- OH- and H-passivated Si(100)-2×1 with one of each per dimer, lined up on opposite sides of the dimer row, reaction O-H* + O-Sn(NMe2)3* → (O)2Sn(NMe2)2* + HNMe2 (later ligand exchange; following O-H* + Sn(NMe2)4 → O-Sn(NMe2)3* + HNMe2; the grafted Sn is bonded to one O of the surface), 1.18 nm² surface cell: r2SCAN+rVV10 (remark: its k-points omit Γ, so the gap may be too wide) slab HOMO energy vs. vacuum before reaction -4.22 eV, E_LUMO − E_vac of the slab before reaction -2.69 eV
- hydrogen-terminated 4H-SiC(000-1) with one C-H bond per top-layer C atom, etch step (*Si)3CH + H(g) → (*Si)2CH2 + *Si• (H• breaking the C-Si back bond, from the C side), 0.98 nm² supercell: r2SCAN+rVV10 (remark: on the hexagonally stacked one of this polytype's two terraces) slab HOMO energy vs. vacuum before the reaction step -4.08 eV, vacuum-aligned LUMO level of the starting slab -1.15 eV, change in outward dipole moment per cell from the initial surface to the transition state -0.07 e Å